Calculations on antifluorite Rb2Se (space group Fm-3m) with PET-MAD-S 1.6 (machine-learned potential) yield an average lattice thermal conductivity at room temperature of 2.162 W/(m·K) and a κ_l,avg (300 K, no isotope scattering) of 2.174 W/(m·K).